O3 precursor or reactant on an unpassivated α-Al2O3(0001) surface (coverage 0.73 per nm², intact) was studied in r²SCAN+rVV10, where its adsorption-induced deformation energy of the surface equals 0.44 eV, its adsorbate distortion energy equals 0.19 eV, its interaction energy of the deformed adsorbate and surface equals -1.82 eV, its non-local van der Waals contribution to the adsorption energy equals -0.17 eV, its ΔZPVE upon adsorption equals 0.05 eV and its highest harmonic wavenumber of the adsorbate equals 1227 cm-1.

Within r²SCAN+rVV10, N2O on the fully Si–H terminated Si(111) surface (coverage 0.87 per nm², intact) (remark: at best metastable, as a reacted form is lower in r2SCAN+rVV10) is found to have an adsorption-induced deformation energy of the surface of 0.00 eV, an adsorbate distortion energy of 0.00 eV, an interaction energy of the deformed adsorbate and surface of -0.14 eV, a non-local van der Waals contribution to the adsorption energy of -0.10 eV, a ΔZPVE upon adsorption of 0.01 eV and a highest harmonic wavenumber of the adsorbate of 2338 cm-1.

Ta(NMe2)5 adsorbed on fluorinated monoclinic HfO2(001), with 7.6 bridging F per nm² (coverage 0.95 per nm², intact) was studied in r²SCAN+rVV10 (remark: one of several forms of this termination; the surface is metastable, as it has a lower form), where its adsorption-induced deformation energy of the surface equals 1.02 eV, its adsorbate distortion energy equals 1.86 eV, its interaction energy of the deformed adsorbate and surface equals -4.17 eV and its non-local van der Waals contribution to the adsorption energy equals -1.13 eV.

Sn(NMe2)4 adsorbed on α-cristobalite SiO2(101) with 2.4 OSiMe3 and 2.4 OH per nm² (coverage 0.61 per nm², intact) was studied in r²SCAN+rVV10 (remark: one of several forms of this termination; at best metastable, as a reacted form is lower in r2SCAN+rVV10), where its adsorption-induced deformation energy of the surface equals 0.50 eV, its adsorbate distortion energy equals 0.23 eV, its interaction energy of the deformed adsorbate and surface equals -1.58 eV and its non-local van der Waals contribution to the adsorption energy equals -0.90 eV.

Within r²SCAN+rVV10, HfCp(NMe2)3 adsorbed on Ru(0001), with a quarter layer of O in hcp hollows (2×2) (coverage 0.99 per nm², intact) is found to have an adsorption-induced deformation energy of the surface of 0.48 eV, an adsorbate distortion energy of 2.00 eV, an interaction energy of the deformed adsorbate and surface of -4.74 eV and a non-local van der Waals contribution to the adsorption energy of -1.42 eV.

Ta(NtBu)(NEt2)3 adsorbed on amorphous Si3N4 with 4.3 NH2 and 4.3 NH per nm² (coverage 0.43 per nm², intact) was studied in r²SCAN+rVV10 (remark: one small patch, and a learned potential made the glass; the surface is metastable, as it has a lower form), where its adsorption-induced deformation energy of the surface equals 0.06 eV, its adsorbate distortion energy equals 0.09 eV, its interaction energy of the deformed adsorbate and surface equals -1.36 eV and its non-local van der Waals contribution to the adsorption energy equals -0.93 eV.

Within r²SCAN+rVV10, C2H2(ads) on clean Cu(111) (coverage 1.14 per nm², intact) is found to have an adsorption-induced deformation energy of the surface of 0.16 eV, an adsorbate distortion energy of 2.96 eV, an interaction energy of the deformed adsorbate and surface of -4.97 eV, a non-local van der Waals contribution to the adsorption energy of -0.25 eV, a ΔZPVE upon adsorption of 0.06 eV and a highest harmonic wavenumber of the adsorbate of 3072 cm-1.

Ga(NMe2)3 adsorbed on bare amorphous InGaZnO4 (coverage 0.86 per nm², intact) was studied in r²SCAN+rVV10 (remark: the gap nearly closes, so it's sensitive to the cell and method; one small patch, and a learned potential made the glass; a bond of the surface opens), where its adsorption-induced deformation energy of the surface equals 3.61 eV, its adsorbate distortion energy equals 2.37 eV, its interaction energy of the deformed adsorbate and surface equals -10.17 eV and its non-local van der Waals contribution to the adsorption energy equals -0.70 eV.